| formula | space group | theory | remark | ω_max(Γ) [cm-1] |
|---|---|---|---|---|
| Pt3Li2 | P-3m1 | PET-MAD-S 1.6 (machine-learned potential) | without LO-TO splitting | 439 |